First-principles data

When a C atom (in C2H5Zn; bonded to 3 H and C) of reacted ZnEt2 (split into C2H5Zn (on Cu) and C2H5 (on Cu)) on bare Cu(111) (coverage 0.67 per nm²) is calculated with r2SCAN on r2SCAN+rVV10 geometries (remark: other products may be lower), the C Bader charge (ground state) is 0.03 e, the final-state partial charge on C from Bader analysis, including the charge of the core hole is -1.10 e and the ΔN$_{Bader}$ of the adsorbate (core-hole state minus ground state, overestimates charge transfer) is 0.50.
We ran r2SCAN on r2SCAN+rVV10 geometries on a C atom (bonded to 3 H and Ga; C-Ga 2.03 Å) of intact adsorbed GaMe3 on Ru(0001)-p(2×2)-O (θ = 1/4, hcp sites) (areal coverage of 0.99 per square nanometer) (remark: at best metastable, as a reacted form is lower) and found that its C Bader charge (ground state) is -0.42 e, its final-state partial charge on C from Bader analysis, including the charge of the core hole is -1.23 e and its ΔN$_{Bader}$ of the adsorbate (core-hole state minus ground state, overestimates charge transfer) is 0.40.
We ran r2SCAN on r2SCAN+rVV10 geometries on a C atom (in C4H13N2OTi; bonded to 3 H and N; one of 4 alike) of the adsorbed product of the step O-Ti(NMe2)3* + H2O → O-Ti(NMe2)2(OH)* + HNMe2 (earlier: Ti(NMe2)4 binds at O-H and loses NMe2 as HNMe2) on TiO$_{2}$(001) (anatase, hydroxylated, terminal OH at 4.7 nm⁻²) (areal coverage of 0.78 per square nanometer) (remark: the real surface's full reconstruction is left out; the product may have lower forms) and found that its C Bader charge (ground state) is 0.45 e, its final-state partial charge on C from Bader analysis, including the charge of the core hole is -0.73 e, its ΔN$_{Bader}$ of the adsorbate (core-hole state minus ground state, overestimates charge transfer) is 0.15 and its peak-to-peak variation of the initial-state carbon 1s shift among like atoms is 0.25 eV.
We ran r2SCAN on r2SCAN+rVV10 geometries on a C atom (bonded to O and Cr, and to Si of the surface) of intact adsorbed Cr(CO)6 on p(2×2) asymmetric-dimer reconstruction of clean Si(100) (areal coverage of 0.85 per square nanometer) (remark: less sure, as electrons probably drifted into a level that the hole pulls down) and found that its final-state partial charge on C from Bader analysis, including the charge of the core hole is -0.53 e and its ΔN$_{Bader}$ of the adsorbate (core-hole state minus ground state, overestimates charge transfer) is 0.44.
We ran r2SCAN on r2SCAN+rVV10 geometries on a C atom (in C2H7NSi; bonded to 3 H and N; one of 2 alike) of the adsorbed product of the step O-SiH(NMe2)2* + H → O-SiH(NMe2)* + HNMe2 (earlier: SiH(NMe2)3 binds at O-H and loses NMe2 as HNMe2) on α-cristobalite SiO2(101) with 4.9 single silanols per nm² (coverage 0.61 per nm²) (remark: the product may have lower forms) and found that its C Bader charge (ground state) is 0.30 e, its final-state partial charge on C from Bader analysis, including the charge of the core hole is -0.78 e, its ΔN$_{Bader}$ of the adsorbate (core-hole state minus ground state, overestimates charge transfer) is 0.09 and its peak-to-peak variation of the initial-state carbon 1s shift among like atoms is 0.27 eV.
We ran r2SCAN on r2SCAN+rVV10 geometries on a C atom (in C2H3O2; bonded to 3 H and C) of reacted acetic acid (split into C2H3O2 (on Zr) and H (on O)) on bare monoclinic ZrO2(-111) (coverage 0.75 per nm²) (remark: other products may be lower) and found that its C Bader charge (ground state) is -0.02 e, its final-state partial charge on C from Bader analysis, including the charge of the core hole is -1.12 e and its ΔN$_{Bader}$ of the adsorbate (core-hole state minus ground state, overestimates charge transfer) is 0.14.
We ran r²SCAN on an interstitial O atom complexed with an interstitial O atom in 4H-SiC (4H host, defect of charge 0 at the C site having 4 Si atoms between 1.88 and 1.90 Å away) and found that its Bader partial charge q on one carbon atom lying 0.9 Å from the defect center is -0.28 e, its Bader partial charge q on one silicon atom lying 1.5 Å from the defect center is 2.86 e, its average Bader charge of 2 Si atoms 2.4 Å from the defect center is 2.74 e, its average Bader charge of 2 C atoms 2.6 Å from the defect center is -2.71 e, its Bader partial charge q on one silicon atom lying 2.7 Å from the defect center is 2.84 e and its Bader partial charge q on one carbon atom lying 2.9 Å from the defect center is -2.71 e.
We ran r2SCAN on r2SCAN+rVV10 geometries on a C atom (bonded to 3 H and S) of intact adsorbed MeSO3H on bare TiN(100) (coverage 0.86 per nm²) (remark: at best metastable, as a reacted form is lower) and found that its C Bader charge (ground state) is -0.10 e, its final-state partial charge on C from Bader analysis, including the charge of the core hole is -1.23 e and its ΔN$_{Bader}$ of the adsorbate (core-hole state minus ground state, overestimates charge transfer) is 0.79.
When a C atom (in C5H9O2; bonded to H, O and 2 C) of reacted acetylacetone (enol) (turned into C5H9O2 (with H from the slab, on Si)) on Si$_{0.5}$Ge$_{0.5}$(100)-(2×1) with the dangling bond of every dimer atom saturated by one H (areal coverage of 0.82 per square nanometer) is calculated with r2SCAN on r2SCAN+rVV10 geometries (remark: one random arrangement of the alloy; other products may be lower), the C Bader charge (ground state) is 0.47 e, the final-state partial charge on C from Bader analysis, including the charge of the core hole is -0.62 e and the ΔN$_{Bader}$ of the adsorbate (core-hole state minus ground state, overestimates charge transfer) is 0.17.
When a C atom (in C2H5; bonded to 2 H and C, and to 2 Mo of the surface) of reacted ZnEt2 (split into C2H5Zn (on Mo) and C2H5 (on Mo)) on Mo(110), with half a layer of O in threefold hollows (2×1) (coverage 0.89 per nm²) is calculated with r2SCAN on r2SCAN+rVV10 geometries (remark: other products may be lower), the C Bader charge (ground state) is -0.42 e, the final-state partial charge on C from Bader analysis, including the charge of the core hole is -1.20 e and the ΔN$_{Bader}$ of the adsorbate (core-hole state minus ground state, overestimates charge transfer) is 0.62.
When an added C atom (bonded to 5 Ti at 2.08 to 2.13 Å; in the electrode's outer plane) at C on N's site (in the electrode's outer plane) in a stack of monoclinic HfO2(010) between TiN(001) electrodes with 3.7 more O per nm² is calculated with r²SCAN (remark: one small model of the interface), the C Bader charge (ground state) is -1.74 e.
When a C atom (bonded to 2 C and O, and to Ni of the surface) of intact adsorbed hexafluoroacetylacetone (enol) on pristine NiSi(010) in the Pnma setting with b as the smallest lattice parameter (areal coverage of 0.89 per square nanometer) is calculated with r2SCAN on r2SCAN+rVV10 geometries (remark: the thin slab distorts; the surface is metastable, as it has a lower form), the C Bader charge (ground state) is 0.35 e, the final-state partial charge on C from Bader analysis, including the charge of the core hole is -0.61 e and the ΔN$_{Bader}$ of the adsorbate (core-hole state minus ground state, overestimates charge transfer) is 0.80.
When a C atom (bonded to H and 2 O) of intact adsorbed HCOOH on clean Si-Co-Si trilayer-terminated CoSi$_{2}$(111) (areal coverage of 0.91 per square nanometer) is calculated with r2SCAN on r2SCAN+rVV10 geometries (remark: at best metastable, as a reacted form is lower), the C Bader charge (ground state) is 1.63 e, the final-state partial charge on C from Bader analysis, including the charge of the core hole is 0.36 e and the ΔN$_{Bader}$ of the adsorbate (core-hole state minus ground state, overestimates charge transfer) is 1.08.
We ran r2SCAN on r2SCAN+rVV10 geometries on a C atom (bonded to 3 H and N) of intact adsorbed HNEtMe on clean NiAl(110) surface (areal coverage of 1.08 per square nanometer) and found that its C Bader charge (ground state) is 0.31 e.
When a C atom (in C4F3; bonded to F and C, and to Si and Ti of the surface) of reacted hexafluorobutadiene (split into C4F3 (on Si and Ti) and 3 × F (on Ti)) on clean C54-TiSi$_{2}$(001) (areal coverage of 0.64 per square nanometer) is calculated with r2SCAN on r2SCAN+rVV10 geometries (remark: the thin slab distorts; the surface is metastable, as it has a lower form; other products may be lower), the C Bader charge (ground state) is -0.19 e, the final-state partial charge on C from Bader analysis, including the charge of the core hole is -0.78 e and the ΔN$_{Bader}$ of the adsorbate (core-hole state minus ground state, overestimates charge transfer) is 0.94.
We ran r2SCAN on r2SCAN+rVV10 geometries on a C atom (in C4H10AlO; bonded to 3 H and Al) of reacted AlMe2(OiPr) (split into C4H10AlO (on W) and CH3 (on W)) on bare W(110) (coverage 0.88 per nm²) (remark: other products may be lower) and found that its C Bader charge (ground state) is -0.72 e.
When a C atom (bonded to H, 2 C and Pt, and to Zn of the surface) of intact adsorbed Pt(MeCp)Me3 on bare amorphous InGaZnO4 (coverage 0.86 per nm²) is calculated with r2SCAN on r2SCAN+rVV10 geometries (remark: one small patch, and a learned potential made the glass), the C Bader charge (ground state) is -0.28 e, the final-state partial charge on C from Bader analysis, including the charge of the core hole is -1.28 e and the ΔN$_{Bader}$ of the adsorbate (core-hole state minus ground state, overestimates charge transfer) is 0.16.
When a C atom (bonded to N and 2 C; one of 2 alike) of intact adsorbed benzotriazole on Al$_{2}$O$_{3}$ (amorphous, 7.2 surface OH per nm²) (areal coverage of 0.90 per square nanometer) is calculated with r2SCAN on r2SCAN+rVV10 geometries (remark: one small patch, and a learned potential made the glass; the surface is metastable, as it has a lower form), the C Bader charge (ground state) is 0.45 e, the final-state partial charge on C from Bader analysis, including the charge of the core hole is -0.81 e, the ΔN$_{Bader}$ of the adsorbate (core-hole state minus ground state, overestimates charge transfer) is 0.11 and the peak-to-peak variation of the initial-state carbon 1s shift among like atoms is 0.29 eV.
We ran r2SCAN on r2SCAN+rVV10 geometries on a C atom (bonded to H and 2 C, and to Ru of the surface; one of 4 alike) of intact adsorbed aniline on clean RuAl(110) surface (areal coverage of 1.00 per square nanometer) and found that its C Bader charge (ground state) is -0.05 e, its final-state partial charge on C from Bader analysis, including the charge of the core hole is -1.18 e, its ΔN$_{Bader}$ of the adsorbate (core-hole state minus ground state, overestimates charge transfer) is 0.86 and its peak-to-peak variation of the initial-state carbon 1s shift among like atoms is 0.31 eV.
When a C atom (bonded to H, 2 C and Ru; C-C 1.45 to 1.46 Å, C-Ru 2.09 Å) of intact adsorbed Ru(EtCp)2 on clean Rh(111) (areal coverage of 1.01 per square nanometer) is calculated with r2SCAN on r2SCAN+rVV10 geometries (remark: partly dissociated, with a bond stretched by over 18%), the C Bader charge (ground state) is -0.07 e, the final-state partial charge on C from Bader analysis, including the charge of the core hole is -1.17 e and the ΔN$_{Bader}$ of the adsorbate (core-hole state minus ground state, overestimates charge transfer) is 0.88.
When a C atom (in CH3; bonded to 3 H, and to Ta of the surface; one of 2 alike) of reacted InMe3 (split into CH3In (on Ta) and 2 × CH3 (on Ta)) on bare, distorted (100) surface of cubic TaN (areal coverage of 0.65 per square nanometer) is calculated with r2SCAN on r2SCAN+rVV10 geometries (remark: the thin slab distorts; the surface is metastable, as it has a lower form; other products may be lower), the C Bader charge (ground state) is -0.43 e, the final-state partial charge on C from Bader analysis, including the charge of the core hole is -1.22 e, the ΔN$_{Bader}$ of the adsorbate (core-hole state minus ground state, overestimates charge transfer) is 0.58 and the peak-to-peak variation of the initial-state carbon 1s shift among like atoms is 0.10 eV.
We ran r²SCAN on an additional C atom in a-Ti$_{42}$Si$_{8}$N$_{50}$ (in one cell, at the most stable site, with nearby atoms Si 1.88, Ti 2.09, Ti 2.18, Ti 2.23, Ti 2.30, Ti 2.30 Å away) (remark: a learned potential made the glass) and found that its AIM charge of C is -2.25 e, its approximate partial volume of C is -2.1 Å³ and its maximum host-atom displacement d$_{max}$ (found for silicon) is 1.17 Å.
When a C atom (bonded to 2 O and C) of intact adsorbed acetic acid on Ir(111)-(2×2)-O (θ = 1/4, fcc sites) (areal coverage of 0.98 per square nanometer) is calculated with r2SCAN on r2SCAN+rVV10 geometries (remark: at best metastable, as a reacted form is lower), the C Bader charge (ground state) is 1.59 e, the final-state partial charge on C from Bader analysis, including the charge of the core hole is 0.39 e and the ΔN$_{Bader}$ of the adsorbate (core-hole state minus ground state, overestimates charge transfer) is 0.83.
We ran r2SCAN on r2SCAN+rVV10 geometries on a C atom (bonded to 3 H and In, and to Al of the surface; one of 2 alike) of intact adsorbed InMe3 on clean AlN(10-10) surface (areal coverage of 1.08 per square nanometer) (remark: partly dissociated, with a bond stretched by over 18%; at best metastable, as a reacted form is lower) and found that its C Bader charge (ground state) is -0.72 e, its final-state partial charge on C from Bader analysis, including the charge of the core hole is -1.37 e and its ΔN$_{Bader}$ of the adsorbate (core-hole state minus ground state, overestimates charge transfer) is 0.21.
When a C atom (bonded to 3 H and N; one of 8 alike) of gaseous tetrakis(dimethylamido)molybdenum (Mo(NMe2)4) (isolated gas-phase molecule) is calculated with r2SCAN on r2SCAN+rVV10 geometries, the C Bader charge (ground state) is 0.35 e and the final-state partial charge on C from Bader analysis, including the charge of the core hole is -0.75 e.
When a C atom (in C10H24MoN3; bonded to 3 H and C; 2.3 Å above the adsorbate-free surface's top heavy atom; one of 3 alike) of the adsorbed product of the step O-H* + Mo(NtBu)2(NMe2)2 → O-Mo(NtBu)2(NMe2)* + HNMe2 on (-111)-oriented monoclinic HfO$_{2}$ after surface hydroxylation (2.3 × 10¹⁴ terminal and 2.3 × 10¹⁴ bridging OH groups/cm²) (areal coverage of 0.76 per square nanometer) is calculated with r2SCAN on r2SCAN+rVV10 geometries (remark: the product may have lower forms), the C Bader charge (ground state) is 0.03 e, the final-state partial charge on C from Bader analysis, including the charge of the core hole is -1.09 e, the ΔN$_{Bader}$ of the adsorbate (core-hole state minus ground state, overestimates charge transfer) is 0.16 and the peak-to-peak variation of the initial-state carbon 1s shift among like atoms is 0.16 eV.
When a C atom (in C9H24HfN3; bonded to 3 H and C; C-C 1.52 Å) of the adsorbed product of the step Hf(NEtMe)4 → Hf(NEtMe)3* + NEtMe* on p(2×2) asymmetric-dimer reconstruction of clean Ge(100) (areal coverage of 0.78 per square nanometer) is calculated with r2SCAN on r2SCAN+rVV10 geometries (remark: the product may have lower forms), the C Bader charge (ground state) is 0.03 e, the final-state partial charge on C from Bader analysis, including the charge of the core hole is -1.12 e and the ΔN$_{Bader}$ of the adsorbate (core-hole state minus ground state, overestimates charge transfer) is 0.34.
When a C atom (bonded to 2 H, C and Zn; one of 2 alike) of intact adsorbed ZnEt2 on β-Si$_{3}$N$_{4}$(0001) slab terminated by 6.0 NH$_{2}$ and 6.0 NH per square nanometer of surface (areal coverage of 0.67 per square nanometer) is calculated with r2SCAN on r2SCAN+rVV10 geometries, the C Bader charge (ground state) is -0.30 e, the final-state partial charge on C from Bader analysis, including the charge of the core hole is -1.12 e, the ΔN$_{Bader}$ of the adsorbate (core-hole state minus ground state, overestimates charge transfer) is 0.10 and the peak-to-peak variation of the initial-state carbon 1s shift among like atoms is 0.09 eV.
When C substituting for In at an intrinsic stacking fault (ISF) on (111) in InAs [F-43m] (q = +1) is calculated with r2SCAN (VASP), the Bader charge of C at the site nearest the fault plane is -0.8 e, the minimum C–As separation for the site nearest the fault plane is 2.109 Å, the C off-site displacement (site nearest the fault plane) is 0.03 Å, the Bader charge of C far from the fault is -0.8 e, the distance from C to its nearest As neighbor in the bulk-like region far from the fault is 2.113 Å and the C off-site displacement (far from the fault plane) is 0.00 Å.